Calculated properties

We ran r²SCAN+D3(BJ) on a bromine-on-boron substitution (Br_{B}) in hexagonal Pt2B (No. 194) (1/8 substitution) and found that its DOS within ~0.4 eV of EF is 0.391 states/eV per atom.
When tetragonal AuNi3 (No. 139) is calculated with mBEEF, the DOS within ~0.4 eV of EF is 1.080 states/eV per atom, the spin polarisation in the vicinity of the Fermi level is -72.16 % and the largest on-site spin moment is 0.749 Bohr magnetons.
We ran r²SCAN on neutral antisite arsenic on the scandium sublattice (As_{Sc}) in tetragonal ScAsTe (No. 129) (supercell size: 24 atoms) (remark: doubtful) and found that its DOS within ~0.4 eV of EF is 0.274 states/eV per atom.
We ran LDA on trigonal CoIr2Ru3 (No. 164) and found that its DOS within ~0.4 eV of EF is 1.109 states/eV per atom, its spin polarisation in the vicinity of the Fermi level is -3.32 % and its largest on-site spin moment is 0.979 Bohr magnetons.
We ran WC on monoclinic Ag6Pt5 (No. 8) and found that its DOS within ~0.4 eV of EF is 0.567 states/eV per atom.
When monoclinic CuRh6Mg5 (No. 12) is calculated with r²SCAN+rVV10, the DOS within ~0.4 eV of EF is 0.799 states/eV per atom.
We ran GGA-PBEsol on a neutral Ni vacancy in Sc4NiCu3 (P4/mmm) (32-atom cell) and found that its DOS within ~0.4 eV of EF is 0.801 states/eV per atom.
When a neutral tin self-interstitial (Sn_{i}) in monoclinic Pt2SnNbS8 (No. 12) (supercell size: 24 atoms) is calculated with TM (remark: doubtful: the average over energy may be far from the value at the Fermi level itself, and can even change the other way), the DOS within ~0.4 eV of EF is 0.345 states/eV per atom.